DFT results

Zr2IrAs in P21/m by r2SCAN meta-GGA → DOS at E<sub>F</sub> with SOC 0.56 per eV per atom
AgCu<sub>2</sub>SnTe<sub>4</sub> in I-42m by r2SCAN+rVV10 → DOS at E<sub>F</sub> with SOC 0.46 per eV per atom
AuCo<sub>2</sub>Sc<sub>4</sub> in R-3m by r2SCAN meta-GGA → DOS at E<sub>F</sub> with SOC 0.49 per eV per atom
Au<sub>4</sub>SnZn<sub>4</sub> in I4/m by r2SCAN meta-GGA → DOS at E<sub>F</sub> with SOC 0.30 per eV per atom